Calculated properties

compound & system & method & Hf–O distance of the forming or breaking bond in the activated complex [Å] & Hf–N distance of the forming or breaking bond in the activated complex [Å] & N–Cu distance of the forming or breaking bond in the activated complex [Å] \\
\hline
bare Cu(111) & reaction [C5H9O2]* + HfCp(NMe2)3 → NMe2* + [C5H9O2]Hf(C5H5)(NMe2)2* (HfCp(NMe2)3 = (cyclopentadienyl)tris(dimethylamido)hafnium) at a full inhibitor layer of pivalic acid (bound by tBuCOOH → C5H9O2* + ½ H2; 3.4 per nm²), less one molecule per cell,, 1.48 nm² cell & r2SCAN+rVV10 & 2.08 & 3.42 & 1.94 \\